First-principles data

Task: estimate the vdW-DF-cx result for the (10$\bar{1}$0) Al$_{3}$RhSc$_{3}$Si$_{2}$ surface (P$\bar{6}$2m) (17.1 Å thin film).
Answer: calculated energy gap 0.00 eV

Q: What does HSE06 give for the (10-10) surface of Ba2SrAu6 (P6/mmm) (21.4 Å film)?
A: The calculated energy gap is 0.00 eV.

Q: What does HSE06 give for a (110) surface slab of AlIr$_{2}$Zn (≈13 Å thick, Ir → Cu substitution at the outermost Ir sites)?
A: The calculated energy gap is 0.00 eV.

Task: estimate the HISS result for the (11$\bar{2}$0) MgPbSe$_{3}$Sn surface (P3m1) (6.2 Å thin film).
Answer: calculated energy gap 1.02 eV

Q: What does HSE06 give for the (110) surface of Zr3AlN (Cmcm) (6.4 Å film)?
A: The calculated energy gap is 0.00 eV.

Task: estimate the r2SCAN result for BeCsF$_{3}$ (P2$_{1}$2$_{1}$2$_{1}$).
Answer: calculated energy gap 7.66 eV

Q: What does HSE06 give for GaPd$_{2}$Sc$_{2}$ (Immm)?
A: The calculated energy gap is 0.00 eV.

Q: What does mBJ give for ordered AgAl$_{0.5}$Ga$_{0.5}$S$_{0.5}$Se$_{1.5}$ (P1)?
A: The calculated energy gap is 2.12 eV.

Q: What does r2SCANh give for ordered Mg$_{0.2}$Cd$_{0.6}$Hg$_{0.2}$Se$_{0.2}$Te$_{0.8}$ (P1)?
A: The calculated energy gap is 1.58 eV.

Task: estimate the r2SCAN result for In$_{3}$MnZr (P2/m) (remark: not the ground state).
Answer: calculated energy gap 0.00 eV

Task: estimate the HSE06 result for the (101) surface of Hf4ZrCo5 (P4/mmm) (9.2 Å film).
Answer: calculated energy gap 0.00 eV

Q: What does HISS give for the (010) Co$_{5}$MoTi$_{6}$ surface (Cmmm) (18.8 Å thin film)?
A: The calculated energy gap is 0.00 eV.

Task: estimate the LDA result for the (010) AgBi$_{2}$FO$_{3}$ surface (P2$_{1}$/m) (8.9 Å thin film).
Answer: calculated energy gap 1.88 eV

Q: What does r2SCANh give for Au$_{2}$S$_{2}$Se$_{2}$SnSr (C2)?
A: The calculated energy gap is 1.57 eV.

Task: estimate the HSE06 result for the (10$\bar{1}$0) Ag$_{5}$Pt surface (P$\bar{6}$2m) (4.3 Å thin film).
Answer: calculated energy gap 0.00 eV

Q: What does PBEsol give for the (100) AgW$_{7}$ surface (Cmmm) (4.7 Å thin film)?
A: The calculated energy gap is 0.00 eV.

Task: estimate the r2SCAN+D3(BJ) result for the (110) Hf$_{5}$In$_{3}$ surface (P4/mmm) (10.9 Å thin film).
Answer: calculated energy gap 0.00 eV

Task: estimate the BLYP result for CoFeSi$_{2}$Sr (I$\bar{4}$m2).
Answer: calculated energy gap 0.00 eV

Task: estimate the HSE06 result for the (010) CLaSc surface (Pmmn) (9.2 Å thin film).
Answer: calculated energy gap 0.00 eV

Q: What does HSE06 give for the (10$\bar{1}$0) Cu$_{2}$GaRuSc$_{4}$ surface (R$\bar{3}$m) (6.6 Å thin film)?
A: The calculated energy gap is 0.00 eV.

Task: estimate the LDA result for the (100) BaGeInPd$_{2}$ surface (P4/nmm) (6.7 Å thin film).
Answer: calculated energy gap 0.00 eV

Q: What does HSE06@PBE give for the (001) B1 HNa surface (7.2 Å thin film)?
A: The calculated energy gap is 4.06 eV.

Q: What does TPSSh give for AsCl$_{6}$LiNaRb (R3)?
A: The calculated energy gap is 4.47 eV.

Task: estimate the HSE06 result for AlCu$_{4}$ (I4/m).
Answer: calculated energy gap 0.00 eV